Computed values

HfSi7C8 in P3m1 was studied in HSE06@PBE, where its theoretical VBM–CBM gap equals 1.76 eV.